First-principles data

We ran DFT-r2SCAN on CuHgTa (No. 129) and found that its crystal density is 14.23 g cm⁻³, its mean nearest-neighbour distance is 2.777 angstrom, its cell parameter a is 2.863 angstrom, its c-axis length is 12.67 angstrom and its average of the 12 shortest interatomic distances from the Hg site is 3.028 angstrom. We ran DFT-HSE06 on ordered Mg0.5Cd0.5Se (No. 8) and found that its crystal density is 4.427 g cm⁻³, its mean nearest-neighbour distance is 2.597 angstrom, its cell parameter a is 13.92 angstrom, its b is 8.565 angstrom, its c-axis length is 10.17 angstrom and its lattice parameter β (conventional cell) is 133.2 °. When AgAlBaH6 (No. 216) is calculated with DFT-PBEsol, the crystal density is 4.102 g cm⁻³, the mean nearest-neighbour distance is 1.929 angstrom, the cell parameter a is 7.666 angstrom and the average of the 6 shortest interatomic distances from the Ag site is 2.030 angstrom. When HfZrVN2 (Cm) is calculated with DFT-r2SCAN, the crystal density is 9.139 g cm⁻³, the mean nearest-neighbour distance is 2.076 angstrom, the cell parameter a is 9.973 angstrom, the b is 4.603 angstrom, the c-axis length is 6.121 angstrom and the lattice parameter β (conventional cell) is 115.6 °. When CdLi2Tl (No. 216) is calculated with DFT-PBEsol, the crystal density is 7.171 g cm⁻³, the mean nearest-neighbour distance is 2.919 angstrom, the cell parameter a is 6.741 angstrom and the average of the 8 shortest interatomic distances from the Tl site is 2.919 angstrom. When SSeW (No. 160) is calculated with HSE06+D3, the crystal density is 8.556 g cm⁻³ and the mean nearest-neighbour distance is 2.435 angstrom. We ran HSE06+D3 on Xe (Fmmm) and found that its crystal density is 2.765 g cm⁻³, its mean nearest-neighbour distance is 4.515 angstrom, its cell parameter a is 4.712 angstrom, its b is 7.905 angstrom, its c-axis length is 16.93 angstrom and its minimum Xe–neighbor distance d_min is 4.515 angstrom. Experimentally, Xe (fcc, Fm-3m) has a density of 3.784 g/cm³ (4 K). When AuSi2 (No. 139) is calculated with DFT-r2SCAN, the crystal density is 8.160 g cm⁻³, the mean nearest-neighbour distance is 2.488 angstrom, the cell parameter a is 3.703 angstrom, the c-axis length is 7.513 angstrom and the minimum Au–neighbor distance d_min is 2.521 angstrom. We ran DFT-r2SCAN on Ge5SSe3Te (No. 160) (R3m order with 7% unlike pairs) and found that its crystal density is 5.280 g cm⁻³, its mean nearest-neighbour distance is 2.643 angstrom, its cell parameter a is 3.949 angstrom and its c-axis length is 106.1 angstrom. When CaMnMoP2 (No. 119) is calculated with DFT-PBEsol, the crystal density is 5.229 g cm⁻³, the mean nearest-neighbour distance is 2.507 angstrom, the cell parameter a is 3.942 angstrom, the c-axis length is 10.34 angstrom and the average of the 4 shortest interatomic distances from the Mo site is 2.368 angstrom. We ran DFT-HSE06 on C3Ca2 (No. 58) and found that its crystal density is 2.240 g cm⁻³, its mean nearest-neighbour distance is 1.792 angstrom, its cell parameter a is 5.533 angstrom, its b is 7.034 angstrom, its c-axis length is 4.425 angstrom and its average of the 5 shortest interatomic distances from the Ca site is 2.551 angstrom. We ran DFT-PBEsol on AsCaCd2Sb (No. 156) and found that its crystal density is 5.956 g cm⁻³, its mean nearest-neighbour distance is 2.839 angstrom, its cell parameter a is 4.511 angstrom, its c-axis length is 7.303 angstrom and its average distance from the Cd site to its first coordination shell is 2.925 angstrom. When rock-salt PuSb (+1.5% biaxial strain in the (001) plane) is calculated with DFT-PBEsol, the crystal density is 10.22 g cm⁻³, the mean nearest-neighbour distance is 3.065 angstrom, the minimum first-shell coordination distance d_min of Sb is 3.065 angstrom, the largest Sb–ligand distance in the first coordination shell is 3.113 angstrom and the ε_⊥ (normal to the (001) plane) is -0.076 %. In experiments on unstrained PuSb (fcc, Fm-3m), the density is 9.86 g/cm³. When InNaSnTe4 (No. 82) is calculated with DFT-HSE06, the crystal density is 4.641 g cm⁻³, the mean nearest-neighbour distance is 2.819 angstrom, the cell parameter a is 6.949 angstrom, the c-axis length is 11.37 angstrom and the average of the 4 shortest interatomic distances from the Na site is 3.131 angstrom. We ran DFT-PBEsol on Cs2F6Pt (No. 164) and found that its crystal density is 5.765 g cm⁻³, its mean nearest-neighbour distance is 2.214 angstrom, its cell parameter a is 6.180 angstrom, its c-axis length is 5.006 angstrom and its average of the 12 shortest interatomic distances from the Cs site is 3.140 angstrom. When it is measured, a = 6.22, c = 5.01 Å (trigonal). When RhRuAl (Fmmm) is calculated with DFT-PBEsol, the crystal density is 8.925 g cm⁻³, the mean nearest-neighbour distance is 2.413 angstrom, the cell parameter a is 5.168 angstrom, the b is 7.085 angstrom, the c-axis length is 9.389 angstrom and the average of the 9 shortest interatomic distances from the Ru site is 2.710 angstrom. When Mo6Ru7 (No. 166) is calculated with DFT-r2SCAN, the crystal density is 11.03 g cm⁻³, the mean nearest-neighbour distance is 2.530 angstrom, the cell parameter a is 5.040 angstrom, the c-axis length is 26.34 angstrom and the average distance from the Ru site to its first coordination shell is 2.694 angstrom. We ran DFT-r2SCAN on CaO6Ru2Sr (No. 123) and found that its crystal density is 5.871 g cm⁻³, its mean nearest-neighbour distance is 2.120 angstrom, its cell parameter a is 5.538 angstrom, its c-axis length is 3.927 angstrom and its average of the 6 shortest interatomic distances from the Ru site is 1.960 angstrom. When Ge8NbV3 (No. 71) is calculated with DFT-r2SCAN, the crystal density is 7.651 g cm⁻³, the mean nearest-neighbour distance is 2.658 angstrom, the cell parameter a is 4.663 angstrom, the b is 8.266 angstrom, the c-axis length is 9.312 angstrom and the average of the 10 shortest interatomic distances from the Nb site is 2.734 angstrom. When Fe2Nb3V3 (No. 69) (Fmmm order with 50% unlike pairs) is calculated with DFT-r2SCAN, the crystal density is 7.962 g cm⁻³, the mean nearest-neighbour distance is 2.611 angstrom, the cell parameter a is 6.120 angstrom, the b is 8.464 angstrom and the c-axis length is 8.748 angstrom. We ran DFT-r2SCAN on Cd3S3Te2Zn2 (No. 160) and found that its crystal density is 5.109 g cm⁻³, its mean nearest-neighbour distance is 2.510 angstrom, its cell parameter a is 4.210 angstrom, its c-axis length is 52.05 angstrom and its average of the 4 shortest interatomic distances from the Zn site is 2.541 angstrom. We ran DFT-r2SCAN on Ge4S2Se3Sn (No. 166) and found that its crystal density is 5.351 g cm⁻³, its mean nearest-neighbour distance is 2.775 angstrom, its cell parameter a is 3.958 angstrom, its c-axis length is 48.74 angstrom and its average of the 6 shortest interatomic distances from the Ge site is 2.767 angstrom. When CGaMnW (No. 187) is calculated with DFT-PBEsol, the crystal density is 11.13 g cm⁻³, the mean nearest-neighbour distance is 2.169 angstrom, the cell parameter a is 2.969 angstrom, the c-axis length is 12.53 angstrom and the average of the 3 shortest interatomic distances from the W site is 2.121 angstrom. We ran DFT-r2SCAN on Ti5V2 (No. 139) and found that its crystal density is 4.986 g cm⁻³, its mean nearest-neighbour distance is 2.728 angstrom, its cell parameter a is 3.030 angstrom, its c-axis length is 24.76 angstrom and its average distance from the Ti site to its first coordination shell is 2.923 angstrom. When MoV2Te4 (C2/m) is calculated with DFT-PBEsol (remark: doubtful), the crystal density is 7.466 g cm⁻³, the mean nearest-neighbour distance is 2.690 angstrom, the cell parameter a is 13.10 angstrom, the b is 4.090 angstrom, the c-axis length is 6.934 angstrom and the lattice parameter β (conventional cell) is 122.0 °. When As2BGaSi4 (No. 82) is calculated with DFT-r2SCAN, the crystal density is 3.798 g cm⁻³, the mean nearest-neighbour distance is 2.177 angstrom, the cell parameter a is 5.309 angstrom, the c-axis length is 10.63 angstrom and the average of the 4 shortest interatomic distances from the As site is 2.421 angstrom. When ordered SnSe0.8Te0.2 (No. 71) is calculated with DFT-r2SCAN, the crystal density is 6.088 g cm⁻³, the mean nearest-neighbour distance is 3.014 angstrom, the cell parameter a is 4.305 angstrom, the b is 6.109 angstrom, the c-axis length is 21.51 angstrom and the average of the 6 shortest interatomic distances from the Sn site is 3.048 angstrom. When Be3HgTe4 (No. 215) is calculated with DFT-HSE06, the crystal density is 6.051 g cm⁻³, the mean nearest-neighbour distance is 2.516 angstrom, the cell parameter a is 5.873 angstrom and the average of the 4 shortest interatomic distances from the Te site is 2.548 angstrom. When Mg2HgBeTe4 (P3m1) is calculated with DFT-HSE06, the crystal density is 5.104 g cm⁻³, the mean nearest-neighbour distance is 2.672 angstrom, the cell parameter a is 4.429 angstrom, the c-axis length is 14.72 angstrom and the average of the 4 shortest interatomic distances from the Be site is 2.600 angstrom. When S5SeSn2W (No. 156) is calculated with rev-vdW-DF2, the crystal density is 5.617 g cm⁻³, the mean nearest-neighbour distance is 2.546 angstrom, the cell parameter a is 3.568 angstrom, the c-axis length is 17.71 angstrom and the average of the 6 shortest interatomic distances from the W site is 2.535 angstrom. When SrAuGa6 (P4/mmm) is calculated with DFT-r2SCAN, the crystal density is 7.237 g cm⁻³, the mean nearest-neighbour distance is 2.691 angstrom, the cell parameter a is 4.518 angstrom, the c-axis length is 7.901 angstrom and the average of the 8 shortest interatomic distances from the Au site is 2.646 angstrom. When Co4MnSi2Ti (No. 129) is calculated with DFT-PBEsol, the crystal density is 7.369 g cm⁻³, the mean nearest-neighbour distance is 2.425 angstrom, the cell parameter a is 3.984 angstrom, the c-axis length is 11.21 angstrom and the average distance from the Si site to its first coordination shell is 2.537 angstrom.